Simulation summary

With HSE03, we obtain for orthorhombic HfTiNb₈ intermetallic (Cmmm) (+4.5% biaxial strain in the (010) plane) an electronic density of states near the Fermi level (within about 0.2 eV) of 1.181 states/eV per atom, a strain energy per atom of 27.95 meV per atom and a mean biaxial stress (tension positive) of 5.989 GPa.